First-principles data

Task: estimate the PET-OMat-S (machine-learned potential) result for monoclinic Al<sub>3</sub>Se<sub>2</sub>S<sub>2</sub> in C2/m, No. 12.
Answer: Hill shear modulus 40.01 GPa, VRH Young's modulus 96.84 GPa, frequency of the highest optical mode at Γ in the computed cell 383.5 cm-1, Poisson's ratio (Voigt–Reuss–Hill average) 0.210, isotropic aggregate V<sub>P</sub> 5.414 km s⁻¹ and speed of sound (shear waves, polycrystal) 3.280 km s⁻¹

Task: estimate the SevenNet-0 (machine-learned potential) result for orthorhombic Hf<sub>2</sub>CoP in Amm2, No. 38.
Answer: Hill shear modulus 34.28 GPa, VRH Young's modulus 95.84 GPa, Poisson's ratio (Voigt–Reuss–Hill average) 0.398, isotropic aggregate V<sub>P</sub> 4.205 km s⁻¹, speed of sound (shear waves, polycrystal) 1.731 km s⁻¹ and Debye temperature from elastic constants 230.4 K

Task: estimate the MACE-MPA-0 (machine-learned potential) result for tetragonal AgCuAl<sub>6</sub> in P4/mmm, No. 123.
Answer: Hill shear modulus 14.97 GPa, VRH Young's modulus 42.41 GPa, elastic modulus C<sub>11</sub> 101.7 GPa, elastic modulus C<sub>12</sub> 85.64 GPa, elastic modulus C<sub>13</sub> 66.84 GPa and elastic modulus C<sub>33</sub> 122.3 GPa

Q: What does r2SCAN give for BaSr2S3 in P-3m1?
A: The Hill shear modulus is 31.33 GPa, the VRH Young's modulus is 77.60 GPa, the elastic modulus C<sub>11</sub> is 87.90 GPa, the elastic modulus C<sub>12</sub> is 25.95 GPa and the elastic modulus C<sub>13</sub> is 33.50 GPa.

Task: estimate the GFN1-xTB (tight binding) result for Ga4P2AsSb in P3m1.
Answer: Hill shear modulus 27.67 GPa, VRH Young's modulus 72.31 GPa, elastic modulus C<sub>11</sub> 99.79 GPa, elastic modulus C<sub>12</sub> 49.61 GPa, elastic modulus C<sub>13</sub> 32.56 GPa and elastic modulus C<sub>33</sub> 132.9 GPa

Task: estimate the MACE-MPA-0 (machine-learned potential) result for monoclinic Sc<sub>6</sub>N<sub>3</sub>S<sub>2</sub>O in C2/m, No. 12.
Answer: Hill shear modulus 97.73 GPa, VRH Young's modulus 238.5 GPa, frequency of the highest optical mode at Γ in the computed cell 458.8 cm-1, mixing energy relative to Sc<sub>2</sub>NO and Sc<sub>2</sub>NS in the R-3m structure 72.31 meV/atom, Poisson's ratio (Voigt–Reuss–Hill average) 0.220 and isotropic aggregate V<sub>P</sub> 8.142 km s⁻¹

Q: What does PET-OMat-S (machine-learned potential) give for rhombohedral Ge<sub>8</sub>S<sub>3</sub>SeTe<sub>4</sub> in R-3m, No. 166?
A: The Hill shear modulus is 28.36 GPa, the VRH Young's modulus is 69.99 GPa, the elastic modulus C<sub>11</sub> is 80.39 GPa, the elastic modulus C<sub>12</sub> is 18.99 GPa, the elastic modulus C<sub>13</sub> is 33.46 GPa and the elastic modulus C<sub>33</sub> is 62.31 GPa.

Q: What does PET-OMAD-S (machine-learned potential) give for orthorhombic silica in C222<sub>1</sub>, No. 20 (pressurized to 2 GPa)?
A: The Hill shear modulus is 31.87 GPa, the VRH Young's modulus is 71.08 GPa, the Poisson's ratio (Voigt–Reuss–Hill average) is 0.115, the isotropic aggregate V<sub>P</sub> is 5.532 km s⁻¹, the speed of sound (shear waves, polycrystal) is 3.648 km s⁻¹ and the Debye temperature from elastic constants is 494.6 K.
As measured, SiO2 (amorphous) at ambient pressure has a transverse speed of sound of 3764 m/s, or 3.764 km/s (293 K, fused silica). As measured, SiO2 (amorphous, fused quartz) at ambient pressure has a shear modulus of 31 GPa (293 K) and a longitudinal speed of sound of 5.96 km/s. As measured, SiO2 (amorphous, fused silica) at ambient pressure has a Young's modulus of 72 GPa (298 K). As measured, SiO2 (amorphous, vitreous) at ambient pressure has a Poisson's ratio of 0.17 (298 K). As measured, SiO2 (α, P3121) at ambient pressure has a Debye temperature of 572 K (calorimetric, from low-temperature specific heat).

Q: What does PBEsol give for orthorhombic YSc<sub>2</sub>InN<sub>4</sub> in Cmmm, No. 65?
A: The Hill shear modulus is 119.0 GPa, the VRH Young's modulus is 295.7 GPa, the Poisson's ratio (Voigt–Reuss–Hill average) is 0.242, the isotropic aggregate V<sub>P</sub> is 7.712 km s⁻¹ and the speed of sound (shear waves, polycrystal) is 4.496 km s⁻¹.

Q: What does PET-OMAD-S (machine-learned potential) give for MgTaIr2 in P4/mmm?
A: The Hill shear modulus is 85.34 GPa, the VRH Young's modulus is 219.8 GPa, the elastic modulus C<sub>11</sub> is 295.4 GPa, the elastic modulus C<sub>12</sub> is 114.2 GPa, the elastic modulus C<sub>13</sub> is 132.7 GPa and the elastic modulus C<sub>33</sub> is 214.0 GPa.

Q: What does PBEsol give for orthorhombic RbKAuAs in Ama2, No. 40?
A: The Hill shear modulus is 9.27 GPa, the VRH Young's modulus is 24.29 GPa, the total energy with respect to the P21/m structure is 2.38 meV/atom, the Poisson's ratio (Voigt–Reuss–Hill average) is 0.310 and the isotropic aggregate V<sub>P</sub> is 2.491 km s⁻¹.

Q: What does PET-MAD-S 1.6 (machine-learned potential) give for orthorhombic Ag<sub>2</sub>CdGeSe<sub>2</sub>Te<sub>2</sub> in Fmm2, No. 42?
A: The Hill shear modulus is 13.68 GPa, the VRH Young's modulus is 37.34 GPa, the Poisson's ratio (Voigt–Reuss–Hill average) is 0.365, the isotropic aggregate V<sub>P</sub> is 3.340 km s⁻¹, the speed of sound (shear waves, polycrystal) is 1.540 km s⁻¹ and the Debye temperature from elastic constants is 167.6 K.